Computed values

| Compound | Space group | Functional | Remark | Polycrystalline shear wave velocity [km s⁻¹] | θD from elastic constants [K] |
|---|---|---|---|---|---|
| Co2CrFe3O8 | R-3m | rigid-ion Morse (force field) | not the ground state | 3.685 | 563.6 |